Simulation summary

At the DFT-PBE level, a nanosheet of Ga₈Se₅S₃ (remark: doubtful) shows an electron affinity of 4.0 eV.
According to r2SCAN+D4, a nanosheet of InGaSe₂ (P3m1) (layer count 1) (remark: doubtful) has an electron affinity of 4.3 eV.
At the PBE+D3 level, the (112̄0) surface of InGaSb₂ (P3m1) (d_slab = 9.1 Å) shows an electron affinity of 3.8 eV.
According to HSEsol, a nanosheet of Zn₂PbGeO₄ (remark: doubtful) has an electron affinity of 2.3 eV.
According to DFT-PBE, the (110) surface of Na₂LiGaAs₂ (Cmce) (d_slab = 13.9 Å) has an electron affinity of 3.4 eV.
As measured, Cu2O (Pn-3m) has an electron affinity of 3.1 eV (approximate value). According to HSEsol, the (111) surface of Cu2O (Pn-3m) (7.3 Å film) has an electron affinity of 3.9 eV.
According to DFT (LDA), a nanosheet of rhombohedral tungsten disulphide (number of layers: 3) (remark: doubtful) has an electron affinity of 4.2 eV.
At the DFT (LDA) level, a nanosheet of 3R-molybdenum(IV) selenide (R3m) (number of layers: 2) (remark: doubtful) shows an electron affinity of 4.2 eV.